Simulation summary

gallium zinc oxide (amorphous, 1 Ga per 5 Zn), Zn atom (neighbours O at 1.91, 1.97, 2.00 and 2.13 Å; nearest metal Ga at 2.74 Å; 2.55 Å from the defect) at interstitial H (charge +1; as a hydroxyl; nearest metals Zn at 2.4 Å, Zn at 2.5 Å, Zn at 2.5 Å, Zn at 2.6 Å and Zn at 2.6 Å) by HSE06 ΔSCF on r2SCAN geometries (remark: not checked against measurements; a learned potential made the glass; without the cell's charged background, about 0.2 eV higher per unit of positive charge) → Zn 2p core-level shift (CLS) from the mean Zn binding energy in the pristine film 0.31 eV
In-Ga-Zn oxide (amorphous, 1:3:6 metal atomic ratio), Zn atom (neighbours O at 1.90, 2.00, 2.02 and 2.04 Å; nearest metal Zn at 2.97 Å), non-defective cell, melt-quench realization 1 by HSE06 ΔSCF on r2SCAN geometries (remark: not checked against measurements; a learned potential made the glass) → Zn 2p core-level shift (CLS) from the mean Zn binding energy in the pristine film -0.09 eV